{"compound": "AlBaSi4O3N5", "space_group": "No. 36", "method": "r²SCAN shifted to the HSE06 gap", "threshold energy for direct absorption of 1 per micrometer [eV]": 4.86, "computed absorption onset relative to the band gap [eV]": 0.31, "threshold energy for direct absorption of 10 per micrometer [eV]": 6.31, "α_dir(589 nm) [per μm]": 0.00, "limiting efficiency of a 0.5-micrometre-thick solar cell based on the direct absorption spectrum [%]": 0.0}
{"compound": "Pd2BaF8", "space_group": "No. 12", "method": "r²SCAN", "net spin moment [μ_B/atom]": 0.0}
{"compound": "VNi2P3", "space_group": "Pmc21", "method": "r²SCAN", "number of 3d electrons per vanadium atom in filled states": 4.1, "vanadium 3d band centre (filled states only, Fermi level at zero) [eV]": -2.76, "number of 3d electrons per nickel atom in filled states": 8.8, "nickel 3d band centre (filled states only, Fermi level at zero) [eV]": -3.15, "number of 3p electrons per phosphorus atom in filled states": 3.6, "phosphorus 3p band centre (filled states only, Fermi level at zero) [eV]": -5.15}
{"compound": "SrFeF5", "space_group": "C2/c", "method": "r²SCAN+U", "dE_g/dP [meV/GPa]": -2.6, "computed volumetric deformation potential of the energy gap [eV]": 0.17, "computed rate of change of the minimum vertical gap with the natural logarithm of volume [eV]": 0.17, "fractional change in magnetic moment per fractional change in volume": 0.02, "bulk modulus under hydrostatic loading [GPa]": 66.7}
{"compound": "FeCaP2O7", "space_group": "No. 14", "method": "r²SCAN+U", "V_zz(Ca) [×10²¹ V/m²]": 4.03, "quadrupole asymmetry parameter for calcium": 0.21, "Ca quadrupolar coupling constant C_Q (absolute value) [MHz]": 3.97, "highest zero-field quadrupole resonance frequency of the Ca nuclei [MHz]": 0.848, "V_zz(Fe) [×10²¹ V/m²]": 17.6, "quadrupole asymmetry parameter for iron": 0.16}
{"compound": "Pt9Cu3B5", "space_group": "P-62m", "method": "r²SCAN", "spectral reflectance R(λ) at 450 nm [%]": 47, "spectral reflectance R(λ) at 550 nm [%]": 53, "spectral reflectance R(λ) at 633 nm [%]": 60, "spectral reflectance R(λ) at 650 nm [%]": 61}
{"compound": "NpAg2I6", "space_group": "No. 146", "method": "r²SCAN+rVV10", "in-plane (ab) hole effective mass [m_e]": 3.3, "m_h* along c [m_e]": 2.5}
{"compound": "WNaRb2F6", "space_group": "No. 225", "method": "r²SCAN+U", "average tungsten spin moment with its induced spin polarisation included [μ_B]": 3}